orthorhombic CdAg₂SiSeTe₃ (#39) (Cm chemical order, 42% hetero-pairs) was studied in DFT (r2SCAN), where its E_form equals -0.27 eV atom⁻¹.

Within DFT-LDA, triclinic BiPbAsS₅ (#2) (remark: doubtful: it includes the strain energy of another functional's geometry) is found to have an E_form of -0.29 eV atom⁻¹.

trigonal Hf₁₀Si₆C (#162) was studied in PET-MAD-S 1.6 (machine-learned potential), where its E_form equals -0.87 eV atom⁻¹.

tetragonal Pd₂Ni₉Fe (#123) was studied in PET-OMat-S (machine-learned potential), where its E_form equals -0.01 eV atom⁻¹.

Lu9Al3SO2 (P-3m1) was studied in AM05 (remark: doubtful: it includes the strain energy of another functional's geometry), where its E_form equals -1.11 eV atom⁻¹.

monoclinic AlIn₂P₂As (#8) was studied in revTPSS (remark: doubtful: it includes the strain energy of another functional's geometry), where its E_form equals -0.28 eV atom⁻¹.

monoclinic MgPbSe₂ (#8) was studied in DFT (PBEsol), where its E_form equals -0.86 eV atom⁻¹.

In2AlGaSe4 (P1) was studied in PET-OMAD-S (machine-learned potential), where its E_form equals -0.54 eV atom⁻¹.

orthorhombic CuTiB (#63) was studied in DFT (r2SCAN), where its E_form equals -0.63 eV atom⁻¹.

Within DFT (r2SCAN), rhombohedral ordered Cd₀.₄Zn₀.₆S₀.₆Te₀.₄ (#160) is found to have an E_form of -0.72 eV atom⁻¹.

Within RPA@PBEsol, tetragonal FeCrNb₄B₄ (#83) (remark: doubtful: it includes the strain energy of another functional's geometry) is found to have an E_form of -0.68 eV atom⁻¹.

C6H8Tl2O4 (P-1) was studied in TM (remark: doubtful: it includes the strain energy of another functional's geometry), where its E_form equals -0.32 eV atom⁻¹.

Within hybrid DFT (HSE06), LiCu3 (Pm-3m) (remark: doubtful: it includes the strain energy of another functional's geometry) is found to have an E_form of -0.02 eV atom⁻¹.

Within r2SCAN+rVV10, orthorhombic InPt₄La (#65) is found to have an E_form of -0.89 eV atom⁻¹.

rhombohedral InGe₃O₆H₃ (#160) was studied in DFT (r2SCAN), where its E_form equals -1.05 eV atom⁻¹.

orthorhombic BiYLa₂Sb (#26) was studied in DFT (r2SCAN), where its E_form equals -1.13 eV atom⁻¹.

tetragonal HgBeGe₂As₄ (#121) was studied in optPBE-vdW, where its E_form equals -0.01 eV atom⁻¹.

monoclinic Ga₂Mn₇O₆ (#12) was studied in hybrid DFT (HSE06) (remark: doubtful: it includes the strain energy of another functional's geometry), where its E_form equals -1.27 eV atom⁻¹.

Within MACE-MPA-0 (machine-learned potential), Bi2S3O10 (C2/c) is found to have an E_form of -1.47 eV atom⁻¹.

Within DFT (r2SCAN), orthorhombic Ga₆Cr₆Mn (#71) is found to have an E_form of 0.13 eV atom⁻¹.

Within OFR2, rhombohedral AlNb₂CrC₃ (#160) (remark: doubtful: it includes the strain energy of another functional's geometry) is found to have an E_form of -0.29 eV atom⁻¹.

tetragonal Bi₅SiS₄ (#87) was studied in BLYP, where its E_form equals -0.07 eV atom⁻¹.

Within DFT (r2SCAN), cubic CoFeTiGe (#216) is found to have an E_form of -0.36 eV atom⁻¹.

monoclinic Al₅Co₂Ti (#10) was studied in DFT (r2SCAN), where its E_form equals -0.17 eV atom⁻¹.